Crystal; Space group; Method; Result
NaHfS2 (sodium hafnium sulfide); #166; HSE06; "density of states within about 0.2 eV of the Fermi level 0.279 states/eV per atom; mean Fermi velocity 7.183 10⁵ m/s; shear modulus (Hill average) 41.82 GPa; Young's modulus (Hill average) 103.7 GPa; elastic constant C11 144.4 GPa; elastic constant C12 37.56 GPa"
Ag-Ta-W-Mo compound AgTaWMo; #6; PBEsol; lowest optical phonon at the zone centre (negative if imaginary) 65.29 cm⁻¹